Q: What does DFT (r2SCAN) give for an O atom (bonded to 1 Ga and 3 Zn at 1.86 to 2.03 Å) in InGaZnO4 (amorphous) (quenched structure 7, no defects) (remark: such values missed their lab check; a learned potential made the glass)?
A: The NQCC C_Q for ¹⁷O is -2.74 MHz and the asymmetry parameter of the nuclear quadrupole interaction is 0.81.